A surface Ru atom (bonded to 2 H and 9 Ru; level with the adsorbate-free surface's top heavy atom) beside reacted CF (turned into CHF (with H from the slab, on Ru)) on H/Ru(0001) (1 ML, fcc hollow) (at a coverage of 0.99/nm²) was studied in r²SCAN+rVV10 (remark: other products may be lower), where its Ru-H bond distance equals 1.95 Å, its minimum bond distance r_min(Ru–Ru) equals 2.56 Å and its longest Ru-Ru bond distance equals 2.70 Å.